Simulation summary

OH-terminated m-HfO2(-111) (terminal OH: 2.3 nm⁻², bridging OH: 2.3 nm⁻²), C atom (bonded to H, O and 2 C) of intact adsorbed iPrOH, surface coverage 0.76 nm⁻² / HSE06 ΔSCF on r²SCAN+rVV10 geometries (remark: its lab check passed, but had no case like this) / core-level C 1s binding energy (from the vacuum level of the adsorbate-free surface, calibrated to one measured line): 291.75 eV
dried a-SiO2 slab with a free OH coverage of 1.4 nm⁻² and strained Si exposed at the surface, C atom (bonded to 3 H and C; 1.8 Å above the adsorbate-free surface's top heavy atom) of intact adsorbed Hf(MeCp)2Me(OMe), surface coverage 0.69 nm⁻² / HSE06 ΔSCF on r²SCAN+rVV10 geometries (remark: its lab check passed, but had no case like this; one small patch, and a learned potential made the glass; the surface is metastable, as it has a lower form) / core-level C 1s binding energy (from the vacuum level of the adsorbate-free surface, calibrated to one measured line): 290.49 eV
adsorbate-free Mo(110), C atom (in CH3; bonded to 3 H, and to 3 Mo of the surface) of the adsorbed product of the step AlMe3 → AlMe2* + Me*, surface coverage 0.89 nm⁻² / r²SCAN ΔSCF on r²SCAN+rVV10 geometries (remark: its lab check passed, but had no case like this; the product may have lower forms) / core-level C 1s binding energy (from the Fermi level, calibrated to one measured line): 284.25 eV
clean NiAl(110) surface, C atom (in CH3Zn; bonded to 3 H and Zn) of reacted ZnMe2 (split into CH3Zn (on Al and Ni) and CH3 (on Al and Ni)), surface coverage 1.08 nm⁻² / r²SCAN ΔSCF on r²SCAN+rVV10 geometries (remark: its lab check passed, but had no case like this; other products may be lower; the hole is probably overscreened in this small cell) / core-level C 1s binding energy (from the Fermi level, calibrated to one measured line): 283.17 eV
adsorbate-free Ru(0001), C atom (bonded to 2 H, N and C) of intact adsorbed BuNH2, surface coverage 0.99 nm⁻² / PBEsol ΔSCF on r²SCAN+rVV10 geometries (remark: its lab check passed, but had no case like this) / core-level C 1s binding energy (from the Fermi level, calibrated to one measured line): 285.81 eV
gaseous tert-butylhydrazine (tBuNHNH2), C atom (bonded to 3 H and C; one of 3 alike), isolated molecule / HSE06 ΔSCF on r²SCAN+rVV10 geometries / core-level C 1s binding energy (from the vacuum level, calibrated to one measured line): 290.23 eV / core-level C 1s binding-energy shift (relative to C bonded to 4 H in gaseous CH4): -0.61 eV
clean TiN(100) surface, C atom (bonded to 3 H and O) of intact adsorbed SiMe3(OMe), surface coverage 0.86 nm⁻² / RPBE ΔSCF on r²SCAN+rVV10 geometries (remark: its lab check passed, but had no case like this; the hole is probably overscreened in this small cell) / core-level C 1s binding energy (from the Fermi level, calibrated to one measured line): 287.59 eV
adsorbate-free CoSi2(111) cut to expose an intact Si-Co-Si sandwich layer, C atom (bonded to 3 H and N; C-N 1.49 Å; one of 8 alike) of intact adsorbed Ta(NMe2)5, surface coverage 0.91 nm⁻² / PBEsol ΔSCF on r²SCAN+rVV10 geometries (remark: its lab check passed, but had no case like this; at best metastable, as a reacted form is lower) / core-level C 1s binding energy (from the Fermi level, calibrated to one measured line): 285.21 eV
gaseous bis(acetylacetonato)platinum (Pt(acac)2), C atom (bonded to O and 2 C; one of 4 alike), free gas-phase molecule / r²SCAN ΔSCF on r²SCAN+rVV10 geometries (remark: its lab check passed, but lacked some of these elements) / core-level C 1s binding energy (from the vacuum level, calibrated to one measured line): 291.97 eV / core-level C 1s binding-energy shift (relative to C bonded to 4 H in gaseous CH4): 1.13 eV / initial-state part of the C 1s shift (relative to C bonded to 4 H in gaseous CH4): 2.90 eV / final-state (screening) part of the C 1s shift (relative to C bonded to 4 H in gaseous CH4): -1.77 eV
amorphous InGaZnO4 bearing 6.9 OH groups per square nanometer, C atom (in C2H5; bonded to 3 H and C) of reacted AlEt3 (split into C4H10Al (on O) and C2H5 (on Ga)), surface coverage 0.86 nm⁻² / r²SCAN ΔSCF on r²SCAN+rVV10 geometries (remark: its lab check passed, but had no case like this; one small patch, and a learned potential made the glass; the surface is metastable, as it has a lower form; other products may be lower) / core-level C 1s binding energy (from the vacuum level of the adsorbate-free surface, calibrated to one measured line): 289.68 eV
adsorbate-free Ir(111), C atom (bonded to 2 H and 2 C; C-C 1.51 to 1.52 Å) of intact adsorbed BuSH, surface coverage 0.98 nm⁻² / RPBE ΔSCF on r²SCAN+rVV10 geometries (remark: its lab check passed, but had no case like this) / core-level C 1s binding energy (from the Fermi level, calibrated to one measured line): 284.34 eV
adsorbate-free Cu(111), C atom (bonded to 2 H, O and C; one of 2 alike) of intact adsorbed ethylene glycol, surface coverage 1.14 nm⁻² / RPBE ΔSCF on r²SCAN+rVV10 geometries / core-level C 1s binding energy (from the Fermi level, calibrated to one measured line): 286.13 eV
clean RuAl(110) surface, C atom (bonded to 2 H, C and Al, and to Ru of the surface; C-C 1.53 Å, C-Al 2.01 Å, C-surface Ru 2.52 Å) of intact adsorbed AlEt3, surface coverage 1.00 nm⁻² / r²SCAN ΔSCF on r²SCAN+rVV10 geometries (remark: its lab check passed, but had no case like this) / core-level C 1s binding energy (from the Fermi level, calibrated to one measured line): 283.38 eV
amorphous Si3N4 with 4.3 NH2 and 4.3 NH per nm², C atom (in C4H8O; bonded to H, O and C, and to N of the surface) of reacted butanal (inserted into a surface Si-N bond), coverage 0.86 per nm² / r²SCAN ΔSCF on r²SCAN+rVV10 geometries (remark: its lab check passed, but had no case like this; one small patch, and a learned potential made the glass; the surface is metastable, as it has a lower form; other products may be lower) / core-level C 1s binding energy (from the vacuum level of the adsorbate-free surface, calibrated to one measured line): 290.94 eV
Si(100)-(2×1) with two H atoms per dimer, one at each end, C atom (in C8H11O2Si; bonded to H and 2 C; one of 5 alike) of the adsorbed product of the step Si-H* + SiPh(OMe)3 → Si-SiPh(OMe)2* + MeOH, surface coverage 0.85 nm⁻² / r²SCAN ΔSCF on r²SCAN+rVV10 geometries (remark: its lab check passed, but had no case like this; the product may have lower forms; less sure, as electrons probably drifted into a level that the hole pulls down) / core-level C 1s binding energy (from the vacuum level of the adsorbate-free surface, calibrated to one measured line): 289.26 eV
amorphous Al2O3 with 7.2 OH per nm², C atom (bonded to 3 H and Al; one of 2 alike) of intact adsorbed AlMe2Cl, coverage 0.90 per nm² / HSE06 ΔSCF on r²SCAN+rVV10 geometries (remark: its lab check passed, but had no case like this; one small patch, and a learned potential made the glass; the surface is metastable, as it has a lower form; a bond of the surface opens) / core-level C 1s binding energy (from the vacuum level of the adsorbate-free surface, calibrated to one measured line): 288.50 eV